Computed values

Task: estimate the r2SCAN+rVV10 with HSE06 band edges result for cubic La2O3(110) covered by Si(110).
Answer: valence offset (film less substrate) 2.80 eV and conduction offset (film less substrate) -0.99 eV
Experimentally, the interface of Si with La2O3 has a valence band offset of 3 eV (in size, film, XPS) and a conduction band offset of 2.3 eV (La2O3's edge is the higher, film, XPS).

Task: estimate the r2SCAN+rVV10 with HSE06 band edges result for R-3m Bi2Se3(0001) on Cmcm CaSO4(100).
Answer: valence offset (film less substrate) 2.89 eV

Q: What does r2SCAN+rVV10 with HSE06 band edges give for P63/mmc Sc2O2S(0001) on R3m InSe(0001)?
A: The valence offset (film less substrate) is -0.28 eV and the conduction offset (film less substrate) is 1.84 eV.

Q: What does HSE give for cubic ZnS(110) covered by CuAlS2(110)?
A: The valence offset (film less substrate) is 0.70 eV.

Task: estimate the r2SCAN+rVV10 with HSE06 band edges result for Cu2CdGeS4(110) covered by NaF(100).
Answer: valence offset (film less substrate) -3.92 eV and conduction offset (film less substrate) 3.22 eV

Q: What does r2SCAN+rVV10 with dielectric-dependent hybrid r2SCAN band edges give for MgSiAs2(001) covered by cubic CuI(100), fit 2 (remark: not checked against measurements)?
A: The valence offset (film less substrate) is 0.54 eV and the conduction offset (film less substrate) is 1.50 eV.

Task: estimate the r2SCAN+rVV10 with HSE06 band edges result for tetragonal PbTiO3(100) covered by rhombohedral Ga2O3(0001).
Answer: valence offset (film less substrate) -1.19 eV and conduction offset (film less substrate) 0.59 eV

Task: estimate the r2SCAN+rVV10 with dielectric-dependent hybrid r2SCAN band edges result for ZnSe(100) covered by InGaP2(001) [zincblende (100)], fit 2 (remark: not checked against measurements).
Answer: valence offset (film less substrate) 0.32 eV and conduction offset (film less substrate) -0.53 eV

Task: estimate the r2SCAN+rVV10 with HSE06 band edges result for HoN(100) covered by Ca3Ti2O7(100) (remark: 4f levels left out).
Answer: valence offset (film less substrate) -2.52 eV and conduction offset (film less substrate) 0.69 eV

Q: What does r2SCAN+rVV10 with HSE06 band edges give for P63/mmc BN(0001) on P41212 SiO2(101)?
A: The valence offset (film less substrate) is 2.54 eV and the conduction offset (film less substrate) is 0.50 eV.

Q: What does r2SCAN+rVV10 with HSE06 band edges give for Cmcm CaPtO3(110) on P2/c ScNbO4(110)?
A: The valence offset (film less substrate) is 1.29 eV and the conduction offset (film less substrate) is -0.74 eV.

Task: estimate the r2SCAN+rVV10 with HSE06 band edges result for BiCuS2(001) covered by Cu3TaTe4(100).
Answer: valence offset (film less substrate) 1.00 eV and conduction offset (film less substrate) 1.43 eV

Q: What does r2SCAN+rVV10 with HSE06 band edges give for C2/c Ta2O5(100) on F-43m BAs(110)?
A: The valence offset (film less substrate) is -3.86 eV and the conduction offset (film less substrate) is -0.93 eV.

Q: What does r2SCAN+rVV10 with HSE06 band edges give for ScAl3N4(010) [wurtzite (11-20)] covered by AlP(110)?
A: The valence offset (film less substrate) is 1.51 eV and the conduction offset (film less substrate) is -1.27 eV.

Q: What does r2SCAN+rVV10 with HSE06 band edges give for Zr3GeO8(001) covered by Ge2Sb2Te5(0001)?
A: The valence offset (film less substrate) is 3.89 eV and the conduction offset (film less substrate) is -1.49 eV.

Task: estimate the r2SCAN+rVV10 with HSE06 band edges result for Sr3Ti2O7(001) covered by ZnSb(100).
Answer: valence offset (film less substrate) 2.12 eV